{"formula": "amorphous In-Zn-O with In:Zn = 1:3", "case": "In atom (neighbours O at 2.07, 2.09, 2.16, 2.21 and 2.34 Å; nearest metal Zn at 3.21 Å; 2.28 Å from the defect) at an O vacancy (charge +1; the missing O was bonded to 2 In and 2 Zn; nearest metals In at 1.8 Å, In at 2.3 Å, Zn at 2.5 Å, Zn at 2.9 Å and Zn at 2.9 Å)", "xc": "HSE06 on r2SCAN geometries", "remark": "a learned potential made the glass; it may ionize in a larger cell; this form is never the stable one in HSE06", "s-like net spin within the atom's PAW radius [electrons]": 0.017, "atomic p spin population (PAW sphere) [electrons]": 0.008, "d component of the site-projected spin magnetisation (PAW sphere) [electrons]": 0.003}
{"formula": "unmodified TiN (100) surface", "case": "ordered monolayer of the thiol C12H26S (R-SH → RS* + ½ H2, R = dodecyl), Γ = 3.74 molecules nm⁻², 1/cell", "xc": "rev-vdW-DF2", "remark": "this kind of calculation missed its lab check; such tilts were far too large", "tail tilt angle θ from the surface normal [deg]": 53}
{"formula": "β-Ga2O3 (space group C2/m) doped with 6.3×10²⁰ cm⁻³ Zr substituting for 1.67% of the Ga", "case": "ordered array of neutral impurities, 6 nearest-neighbor O, pure host's r2SCAN lattice, spin-orbit coupling neglected", "xc": "LAK on r2SCAN geometries", "remark": "not checked against measurements", "energy shift of the top of the valence band on doping, with the cores of the host atoms lined up [eV]": -0.028, "unfolded weight at the valence band edge Ev [%]": 97, "projection of the VBM state onto Zr [%]": 0.0, "energy shift of the bottom of the conduction band on doping, with the cores of the host atoms lined up [eV]": 0.028, "CBM spectral weight [%]": 98, "projection of the CBM state onto Zr [%]": 0.4}
{"formula": "wurtzite aluminum nitride", "case": "Ge substitutional on N, overall spin moment 2 μB when the defect charge is +3, 3 μB when it is +2", "xc": "DD-r2SCAN + one-dimensional multiphonon theory with HSE06 coupling", "remark": "one charge is never the lowest (negative U); one vibration describes it poorly; from an extrapolated curve; the repulsion is overstated; such values missed their lab check badly, and real capture can be far faster", "direct nonradiative multiphonon hole capture cross section at room temperature, initial charge state +2 [cm²]": 8.5e-20}
{"formula": "hexagonal cadmium sulphide", "case": "interstitial Ni atom", "xc": "r2SCAN+rVV10 with HSE06 band edges", "remark": "a lower state may be missing; less sure for a partly filled d or f shell", "transition level ε(2+/1+) measured from the VBM [eV]": 0.43, "transition level ε(2+/1+) measured down from the CBM [eV]": 1.80, "transition level ε(1+/0) measured from the VBM [eV]": 1.79, "transition level ε(1+/0) measured down from the CBM [eV]": 0.44}
{"formula": "distorted form of the adsorbate-free c-TaN(100) surface", "case": "surface Ta atom (bonded to 4 N, and to O of the adsorbate; level with the adsorbate-free surface's top heavy atom) beside reacted O3 (split into 3 × O (on Ta)), areal coverage of 0.65 per square nanometer", "xc": "r2SCAN on r2SCAN+rVV10 geometries", "remark": "the thin slab distorts; the surface is metastable, as it has a lower form; other products may be lower", "ground-state QTAIM charge of Ta [e]": 2.37, "QTAIM charge of Ta in the presence of the core hole, including the hole's charge [e]": 2.05}
{"formula": "amorphous-phase Ga2O3", "case": "O atom (bonded to 3 Ga; 2.89 Å from the defect) at an O vacancy (charge 0; the missing O was bonded to 3 Ga; nearest metals Ga at 1.7 Å, Ga at 1.9 Å, Ga at 3.1 Å, Ga at 3.2 Å and Ga at 3.7 Å)", "xc": "LAK on r2SCAN geometries", "remark": "such values missed their lab check; a learned potential made the glass; includes a lasting rearrangement of the glass", "¹⁷O quadrupolar coupling constant C_Q [MHz]": 5.27}
{"formula": "Si0.5Ge0.5(100)-(2×1), with one H on each dimer atom", "case": "loss peak (mostly the Ge-H stretch of GeH bonded to Ge and two Si) in the infrared difference spectrum (after less before, reacting groups only, field normal to the surface, 20 cm-1 line width) of the step Si-H* + HfCl4 → Si-HfCl3* + HCl, 1.2 nm² cell", "xc": "r2SCAN+rVV10", "remark": "one random arrangement of the alloy; the product may have lower forms", "harmonic frequency ω [cm-1]": 2065}
{"formula": "Cl_O in low-density a-InGaZnO4 (5.53 g/cm³)", "case": "Fermi level at the conduction-band minimum, relative to ½Cl2 and ½O2", "xc": "HSE06", "remark": "a learned potential made the glass; not checked against measurements", "formation energy standard deviation among defect sites, charge +1 [eV]": 0.55}
{"formula": "Ar + Ca system (two neutral atoms in free space)", "case": "most stable electronic state found", "xc": "scalar-relativistic r2SCAN", "E(next) − E(lowest) for the electron configurations found at R = 0.2 Å [eV]": 0.08, "E(next) − E(lowest) for the electron configurations found at R = 0.25 Å [eV]": 0.10, "E(next) − E(lowest) for the electron configurations found at R = 0.3 Å [eV]": 0.52, "E(next) − E(lowest) for the electron configurations found at R = 0.35 Å [eV]": 0.55, "E(next) − E(lowest) for the electron configurations found at R = 0.5 Å [eV]": 0.50, "E(next) − E(lowest) for the electron configurations found at R = 0.7 Å [eV]": 0.51}
{"formula": "a polycrystalline CsCl-type NiAl interconnect line with no liner", "case": "trench twice as deep as wide, 295 K, diffuse walls, grains as long as the conductor is wide", "xc": "LAK + a Boltzmann-Landauer line model", "remark": "not checked against measurements; some of the line model's inputs missed their lab checks; the grain boundaries' resistance may not be converged; the grain boundaries' resistance may depend on the cell", "resistance per unit length for a 8 nm wide trench [Ω/μm]": 1850, "resistance per unit length for a 10 nm wide trench [Ω/μm]": 1010, "resistance per unit length for a 15 nm wide trench [Ω/μm]": 344, "resistance per unit length for a 20 nm wide trench [Ω/μm]": 164, "resistance per unit length for a 50 nm wide trench [Ω/μm]": 17.5}
{"formula": "Ca2HfO4 member of the Ruddlesden-Popper homologous series", "case": "(001) film, in-plane strain εxx = εyy = 0%, space group Pbca", "xc": "PBEsol", "remark": "not checked against measurements", "strain energy with respect to the stress-free structure [meV per formula unit]": 8.6, "½(σ11 + σ22) in the film plane (positive when tensile) [GPa]": 0.0}
{"formula": "clean Si0.75Ge0.25(001)-(2×1) at the in-plane lattice constant of Si (−1.0% strain)", "case": "reaction GeH4(g) → GeH3* + H* (dissociative adsorption; GeH3 goes to the Ge atom and H to the Si atom) at the two atoms of one dimer (bare Si and bare Ge), surface cell area 2.36 nm²", "xc": "rev-vdW-DF2//r2SCAN+rVV10", "remark": "not checked against measurements; one random arrangement of the alloy; other bonds change too; the product isn't quite the equation's", "energy of reaction, from isolated reactants to product [eV]": -1.80}
{"formula": "Cu(111)-mediated dissociation BH2N(C(CH3)(NCH(CH3)2))(CH(CH3)2)_ad → BHN(C(CH3)(NCH(CH3)2))(CH(CH3)2)_ad + H_ad", "xc": "harmonic transition-state theory on rev-vdW-DF2", "remark": "this method missed its lab check on barriers", "log10 of the rate constant of the forward reaction in s⁻¹ at 200 °C": 7.3, "log10 of the rate constant of the forward reaction in s⁻¹ at 300 °C": 8.3, "log10 of the rate constant of the forward reaction in s⁻¹ at 400 °C": 9.1, "log10 of the reverse rate constant in s⁻¹ at 300 °C, per site at unit coverages": 10.6, "log10 of the reaction probability per incident gas molecule at 300 °C": -2.6}
{"formula": "surface reaction cyclo[CH(SiCl)CHCHCHCH](ads) → cyclo[CH(Si)CHCHCHCH](ads) + Cl(ads) on IrSi(011) (Si termination, b < a < c setting)", "xc": "optB88-vdW//rev-vdW-DF2", "remark": "not checked against measurements", "ΔE of reaction with adsorbates at infinite separation [eV]": -0.04}
{"formula": "S_Si in PtSi(011) (Si termination, depth 3.1 Å)", "case": "shortest axis b, longest axis c", "xc": "r2SCAN+rVV10 on rescaled rev-vdW-DF2 geometries", "remark": "the same calculation in rev-vdW-DF2 missed its lab check on pure metals", "substitution energy of S for Si (S referenced to gas-phase H2S minus H2, Si to solid Si) [eV]": 2.37, "E_seg (vs. equivalent site 5.1 Å deep, negative when this site is preferred) [eV]": 0.33}